Relaxed structures from a DFT study of Ga on As's site near the interface of Al2O3 on cation-terminated In0.5Ga0.5As(001)

They can include metastable forms and reference structures, such as a clean host or a free molecule. Learned potentials proposed many of the starting structures, and made any amorphous part.

A periodic cell (Al116As95Ga57H4In56O196, charge -2), relaxed in HSE06:
524
Lattice="11.849 11.7451 0 -11.849 11.7451 0 0.4268 0.5867 31.418" pbc="T T T"
In -5.321 5.634 0.023
In -5.347 17.39 0.034
Ga -2.758 3.134 0.091
O -3.98 10.572 0.128
O 7.885 10.599 0.117
In -11.365 11.845 0.071
In 0.508 11.833 0.104
Ga -2.773 14.875 0.085
Ga 2.67 3.323 0.239
Ga 2.7 15.063 0.233
In -0.428 6.612 0.275
In -0.436 18.364 0.276
In -5.701 11.797 0.469
In 6.148 11.795 0.465
Ga -8.925 9.167 0.84
Ga 8.974 9.276 0.839
Ga 2.938 9.158 0.856
Ga -2.879 9.261 0.85
As 4.398 4.737 1.522
As 4.407 16.497 1.52
As -1.58 16.455 1.645
As -1.585 4.711 1.655
As -4.315 7.446 1.748
As -4.193 13.547 1.664
As 7.655 13.548 1.664
As -4.307 19.218 1.738
As 1.557 7.464 1.824
As -10.168 13.413 1.808
As 1.737 13.413 1.813
As 1.555 19.214 1.82
As -1.291 10.764 1.874
As 10.557 10.768 1.883
As -7.418 10.624 2.008
As 4.45 10.619 2.019
In 0.061 3.219 3.115
In 0.075 14.946 3.095
In -5.911 15.01 3.104
In 5.938 15.016 3.083
Ga 3.116 6.08 3.199
Ga -2.803 12.103 3.247
Ga 9.035 12.102 3.237
Ga -2.956 17.823 3.24
Ga 3.116 17.832 3.204
Ga -2.944 6.075 3.255
In 6.02 8.949 3.294
In -5.829 8.965 3.282
In 0.098 9.114 3.314
In 0.096 20.857 3.321
Ga -8.839 12.105 3.392
Ga 3.028 12.087 3.409
As 1.699 4.624 4.632
As -4.215 10.527 4.61
As 7.651 10.528 4.637
As 1.696 16.376 4.626
As -1.518 1.839 4.716
As -4.314 4.627 4.699
As -7.497 7.605 4.733
As -1.532 7.575 4.677
As 4.361 7.584 4.74
As -7.379 13.522 4.711
As -1.508 13.618 4.687
As 4.48 13.552 4.726
As -4.288 16.376 4.674
As -1.529 19.316 4.676
As -10.148 10.539 4.79
As 1.693 10.549 4.798
In 0.119 6.13 6.108
Ga -2.868 9.1 6.132
In 6.051 11.989 6.133
In 0.118 17.87 6.13
In 0.068 0.31 6.162
Ga -2.905 3.229 6.196
Ga 3.078 3.219 6.162
In -5.855 6.15 6.17
In 5.995 6.091 6.168
Ga 3.042 9.077 6.23
Ga 8.975 9.057 6.152
In -5.729 12.062 6.189
In 0.017 12.058 6.151
Ga -2.956 14.927 6.232
Ga 3.038 14.964 6.174
Ga -8.804 9.085 6.26
As 1.692 1.748 7.63
As -1.5 4.697 7.621
As -4.253 7.638 7.617
As 1.668 7.591 7.646
As 7.596 7.6 7.621
As -1.516 10.538 7.632
As 10.332 10.549 7.616
As -7.411 10.575 7.612
As 4.439 10.56 7.642
As 1.662 13.494 7.63
As 4.402 16.43 7.644
As -1.495 16.452 7.6
As 4.398 4.673 7.671
Ga -4.197 13.457 7.654
As 7.606 13.465 7.65
As 1.667 19.336 7.65
In -5.798 14.868 9.023
In 0.088 3.211 9.092
Ga 3.046 6.135 9.091
Ga -2.868 6.175 9.075
In -5.841 9.119 9.105
In 0.062 9.077 9.068
In 6.009 9.063 9.104
Ga -8.777 12.021 9.101
Ga -2.923 12.035 9.09
Ga 3.036 12.025 9.088
Ga 8.981 11.999 9.111
In 0.041 14.955 9.101
In 6.005 14.957 9.096
Ga -2.862 17.877 9.092
Ga 3.043 17.886 9.117
In 0.063 20.818 9.094
As -4.231 4.699 10.549
As -10.192 10.552 10.547
As 1.653 10.551 10.549
As 1.66 4.699 10.572
As -1.506 7.606 10.582
As 4.424 7.578 10.578
As -4.214 10.51 10.604
As 7.611 10.526 10.578
As -7.458 13.525 10.577
As -1.485 13.454 10.609
As 4.407 13.495 10.566
As 10.353 13.475 10.578
As -4.255 16.434 10.552
As 1.656 16.435 10.565
As -1.51 19.347 10.583
As 4.43 19.341 10.569
Ga -2.859 3.237 12.012
Ga 3.018 3.219 12.014
Ga 3.008 9.05 11.967
Ga 8.964 9.042 12.046
In 6.044 12.049 12.012
In -5.805 12.059 11.98
Ga -2.853 14.989 11.993
Ga 3.03 14.982 12.006
Ga 3.009 20.798 11.977
In 6.066 6.148 12.064
In -5.801 6.159 12.061
In 0.088 6.153 12.07
Ga -2.903 9.03 12.057
In 0.104 12.02 12.08
In 11.941 12.004 12.066
In 0.092 17.897 12.075
As -7.448 10.529 13.358
As 4.401 10.518 13.365
As 1.638 1.816 13.509
As -1.488 4.657 13.548
As 4.417 4.67 13.484
As -1.527 10.497 13.5
As 10.316 10.505 13.506
As -4.223 13.556 13.473
As 1.677 13.561 13.509
As 7.624 13.554 13.487
As -1.486 16.405 13.548
As 4.423 16.416 13.487
As -4.199 7.566 13.606
As 1.666 7.647 13.551
As -4.198 19.338 13.599
As 1.667 19.392 13.554
Ga -8.776 12.018 14.766
Ga 3.09 12.02 14.777
Ga 3.059 6.125 14.936
In -5.866 9.149 14.877
In 5.988 9.149 14.89
Ga -2.865 12.046 14.883
Ga 8.986 12.047 14.903
Ga 3.058 17.873 14.941
In -0.038 9.007 15.048
In -5.869 14.947 14.976
In 5.977 14.952 14.992
In 0.076 3.229 15.097
Ga -2.83 6.06 15.085
In 0.088 14.979 15.081
Ga -2.82 17.818 15.074
In -0.036 20.752 15.05
As -10.255 10.711 16.23
As 1.599 10.71 16.225
As -4.397 10.766 16.308
As 7.449 10.771 16.321
As -7.331 13.238 16.332
As 4.529 13.235 16.346
As 4.504 7.578 16.382
As 4.505 19.326 16.381
As 1.762 4.71 16.493
As -1.479 13.358 16.483
As 10.364 13.359 16.502
As -4.211 16.291 16.526
As 7.636 16.284 16.543
As 1.768 16.453 16.493
As -1.451 7.449 16.68
As -1.451 19.201 16.682
Ga 2.901 9.061 17.415
Ga 2.899 20.806 17.416
Ga -3.09 9.112 17.494
Ga 8.762 9.117 17.501
Ga -8.771 14.664 17.634
Ga 3.083 14.665 17.639
In -5.438 6.454 17.795
In 6.418 6.453 17.791
In 0.413 0.516 18.014
In 0.414 12.266 18.001
Ga -2.978 14.581 18
Ga 8.867 14.581 18.018
O 1.542 8.003 18.172
O 1.542 19.746 18.175
In 0.492 6.199 18.296
In -5.752 12.15 18.267
In 6.1 12.152 18.283
In 0.492 17.943 18.291
O -4.461 8.16 18.396
O 7.389 8.163 18.398
O 1.631 2.132 18.595
O 1.633 13.878 18.595
O -3.993 13.248 18.929
O 7.855 13.248 18.945
H -2.215 3.722 19.043
O -7.504 15.084 18.956
O 4.347 15.084 18.962
H -2.213 15.461 19.032
O -9.008 10.021 19.101
O 2.842 10.023 19.1
O -3.077 10.158 19.122
O 8.771 10.16 19.131
O 3.395 6.024 19.525
O 3.396 17.77 19.529
Al 1.384 8.992 19.599
O -7.479 12.452 19.605
O 4.37 12.452 19.614
Al 1.384 20.733 19.602
O -6.096 10.255 19.682
O 5.752 10.255 19.687
O 0.743 4.638 19.769
Al 4.601 4.843 19.796
Al -4.608 9.3 19.756
Al 7.241 9.3 19.76
O 0.741 16.381 19.764
Al 4.602 16.588 19.802
O -5.761 17.583 19.789
O 6.089 17.582 19.794
O -0.308 9.353 19.857
O -0.182 11.778 19.927
O 11.662 11.782 19.94
O -0.307 21.1 19.861
Al 1.18 2.973 20.076
Al -1.632 10.643 20.123
Al 10.217 10.645 20.133
Al -7.777 10.794 20.146
Al 4.071 10.794 20.149
Al 1.181 14.717 20.076
O -0.034 6.97 20.476
O -0.031 18.717 20.476
Al -7.441 14 20.576
Al 4.404 14.001 20.584
Al -3.803 13.23 20.745
O -0.35 2.512 20.828
Al 8.042 13.23 20.76
O -0.346 14.253 20.834
O -5.541 13.962 20.902
O 6.305 13.963 20.916
Al 3.128 6.818 21.002
O 2.301 8.327 20.957
Al 3.128 18.562 21.008
O 2.303 20.072 20.961
O 2.63 2.941 21.095
O -2.242 12.242 21.11
O 9.603 12.242 21.124
O 2.628 14.688 21.096
O -4.623 8.214 21.195
O 7.228 8.211 21.198
Al 0.488 17.27 21.245
Al 0.485 5.526 21.25
Al -0.806 8.351 21.342
Al -0.803 20.095 21.346
Al -5.618 6.718 21.358
Al 6.23 6.715 21.356
O -2.224 9.546 21.409
O -7.062 15.775 21.382
O 4.784 15.777 21.389
O -2.222 21.287 21.416
O -3.243 14.847 21.502
O 8.601 14.85 21.511
Al -0.387 12.585 21.607
Al 11.455 12.595 21.625
O -8.622 10.632 21.803
O 3.224 10.632 21.803
Al -1.519 3.291 21.946
O -4.463 11.944 21.922
O 7.379 11.942 21.93
Al -5.102 15.438 21.909
Al 6.743 15.443 21.921
O 2.151 5.671 21.998
O 4.585 6.934 21.985
Al -1.517 15.033 21.951
O 2.15 17.412 21.997
O 4.586 18.678 21.99
O -0.861 4.917 22.239
O -7.504 12.952 22.173
O 4.339 12.955 22.181
O -0.856 16.661 22.233
Al 3.101 4.09 22.436
O -10.568 12.675 22.385
O 1.28 12.679 22.385
Al 3.1 15.836 22.44
O -4.88 17.188 22.352
O 6.96 17.194 22.363
O -1.92 7.4 22.469
Al -3.32 8.56 22.489
O 0.376 9.05 22.53
Al 2.192 9.26 22.47
O -1.917 19.141 22.475
Al -3.319 20.299 22.492
O 0.378 20.795 22.534
Al 2.195 21.005 22.473
Al -5.824 12.845 22.607
Al 6.02 12.848 22.612
Al -2.824 11.497 22.795
Al 9.018 11.495 22.804
Al -8.94 12.123 22.812
Al 2.904 12.12 22.817
O -0.939 11.441 23.002
O 10.904 11.44 23.019
O -0.806 2.326 23.254
O -0.806 14.088 23.273
O -5.281 14.444 23.355
O 6.559 14.447 23.367
Al -1.545 6.041 23.492
Al -1.53 17.779 23.492
O 1.636 3.752 23.605
O 2.919 8.109 23.628
O 1.644 15.495 23.614
O 2.922 19.851 23.631
O 4.187 4.764 23.695
O -3.261 9.97 23.657
O 8.582 9.963 23.661
O 4.19 16.508 23.702
Al 1.07 2.066 23.785
Al 3.834 6.567 23.797
O -4.209 7.7 23.831
Al -0.007 10.229 23.809
Al 1.06 13.813 23.787
Al 3.848 18.314 23.807
O -4.212 19.433 23.832
Al -0.005 21.972 23.815
O -2.957 12.901 23.95
O 8.881 12.907 23.952
Al -4.522 17.729 24.035
Al -4.558 6.006 24.052
O 1.823 10.334 24.064
O 1.825 22.077 24.067
O -2.875 5.195 24.247
O -2.858 16.923 24.244
O -0.07 6.367 24.439
O -5.631 12.21 24.374
O 6.21 12.21 24.378
O -9.018 13.04 24.354
O 2.825 13.029 24.361
O -0.061 18.107 24.443
Al -4.463 13.517 24.583
Al 7.376 13.518 24.596
Al 1.209 5.115 24.718
O 5.298 6.816 24.737
Al 1.221 16.858 24.729
O 5.324 18.574 24.728
Al -1.509 13.443 24.922
Al 10.343 13.435 24.907
Al 8.206 8.943 25.09
Al -3.64 8.953 25.088
Al 2.429 8.98 25.089
Al 2.433 20.725 25.09
O 0.273 1.462 25.23
O 2.652 5.949 25.239
O -0.794 9.568 25.231
O 0.27 13.205 25.237
Al -6.782 16.431 25.241
Al 5.067 16.389 25.242
O -5.02 16.545 25.242
O 6.824 16.535 25.245
O 2.664 17.694 25.249
O -0.792 21.306 25.235
O -5.461 9.561 25.397
O 6.383 9.552 25.387
O -2.341 19.316 25.549
O -2.342 7.577 25.55
Al -3.286 4.152 25.712
Al -0.42 7.778 25.702
Al -3.285 15.896 25.727
Al -0.415 19.518 25.704
O -1.583 3.371 25.782
O -1.578 15.119 25.81
Al -6.418 8.173 25.897
Al 5.422 8.168 25.889
Al -5.729 11.244 25.863
Al 6.115 11.233 25.858
Al -8.122 13.231 25.879
Al 3.723 13.209 25.884
O -3.973 14.268 26.035
O 7.87 14.271 26.05
O -7.203 14.802 25.961
O 4.652 14.773 25.962
O 1.272 8.321 26.206
O 3.753 8.764 26.207
O 1.277 20.06 26.205
O 3.758 20.512 26.206
O 1.057 4.317 26.3
O -2.068 12.26 26.295
O 9.781 12.253 26.277
O 1.068 16.058 26.31
O -7.231 11.838 26.536
O 4.611 11.813 26.537
O -3.222 9.714 26.678
O 8.622 9.71 26.677
Al -1.531 10.518 26.691
Al 10.317 10.515 26.691
Al 0.771 1.06 26.835
Al 0.773 12.799 26.838
O 4.546 5.384 26.897
O 4.559 17.106 26.893
Al 2.639 5.118 27.006
Al 2.649 16.859 27.018
Al -0.402 3.674 27.088
O -0.685 6.578 27.051
Al -2.448 6.665 27.053
O -5.244 7.474 27.072
O 6.59 7.488 27.08
O 0.281 11.182 27.057
O -9.425 13.244 27.113
O 2.425 13.235 27.121
Al -0.388 15.414 27.105
O -0.683 18.318 27.053
Al -2.445 18.41 27.055
O 0.279 22.931 27.053
O -4.863 12.066 27.217
O 6.981 12.063 27.205
O -3.108 5.06 27.252
O -3.125 16.817 27.256
Al 8.492 13.041 27.37
Al -3.361 13.059 27.389
Al 2.63 8.103 27.589
Al 2.631 19.847 27.587
Al -6.983 15.435 27.729
Al 4.878 15.413 27.731
O -0.273 2.076 27.861
O -0.266 13.812 27.875
O 1.944 6.464 27.971
Al -4.188 8.855 28.021
Al 7.654 8.855 28.021
O 1.946 18.207 27.977
Al 5.61 6.356 28.128
Al 5.628 18.082 28.116
O 3.118 3.826 28.192
O -0.995 9.461 28.197
O 3.131 15.561 28.198
O -0.998 21.212 28.199
Al 0.287 6.214 28.446
O 4.189 7.578 28.402
O -5.763 9.697 28.428
O 6.08 9.724 28.428
Al -6.401 12.146 28.357
Al 5.445 12.116 28.354
O 4.195 19.308 28.384
O -2.962 7.482 28.46
O 4.935 13.843 28.462
O -6.918 13.866 28.464
O 8.789 14.43 28.516
O -3.146 14.451 28.518
O -5.595 16.396 28.477
O 6.283 16.366 28.461
Al 0.288 17.957 28.451
O -2.962 19.232 28.456
Al 0.407 10.403 28.601
Al 0.397 22.166 28.605
O -0.075 4.503 28.678
O 2 9.53 28.675
Al -3.859 16.005 28.728
Al 8.023 15.976 28.717
O -0.063 16.244 28.691
O 1.994 21.284 28.665
O 9.264 12.079 28.827
Al -8.748 13.717 28.75
Al 3.106 13.704 28.757
O -2.571 12.107 28.859
O -8.105 11.917 29.13
O 3.742 11.905 29.136
Al 10.616 13.142 29.23
Al -1.174 13.098 29.26
Al -1.833 8.49 29.448
Al -6.632 8.561 29.415
Al 5.221 8.58 29.42
Al -1.835 20.237 29.448
O -3.371 9.54 29.48
O 8.464 9.53 29.491
O -5.656 7.105 29.742
O 6.201 7.131 29.745
O -0.378 7.202 29.673
Al -8.791 10.487 29.744
O -0.025 11.739 29.727
O -0.384 18.948 29.673
O -0.061 23.514 29.712
Al 3.057 10.479 29.759
Al -3.751 11.187 29.787
Al 8.094 11.181 29.779
O -5.313 12.039 29.834
O 6.537 12.042 29.832
O 1.73 2.133 29.894
O 1.736 13.868 29.906
Al 0.653 3.536 30.016
Al 0.661 15.275 30.031
O -3.525 4.747 30.431
O -3.541 16.518 30.443
O -0.95 2.682 30.55
O -7.652 9.38 30.561
O 4.209 9.387 30.576
O -0.943 14.416 30.551
H -7.722 15.001 30.672
H 4.158 15.005 30.661
O 1.5 4.653 31.053
O 1.523 16.382 31.064
O -1.402 8.795 31.173
O -9.687 10.783 31.221
O 2.175 10.772 31.243
O -1.393 20.558 31.167
